Simulation summary

Compound, Space group, Theory, Energy of cohesion [eV atom⁻¹], Total DOS at the Fermi energy [per eV per atom], γ_bare [mJ/(mol K²)], Crystal density [g cm⁻³]
BaF, I-43m, r2SCAN, 4.54, 0.04, 0.20, 3.79